Computed values

[r2SCAN meta-GGA] CsSrCO3F (space group #187): E_f = -2.61 eV atom⁻¹
[SevenNet-l3i5 (machine-learned potential)] Li5AlO4 (space group #10): E_f = -2.10 eV atom⁻¹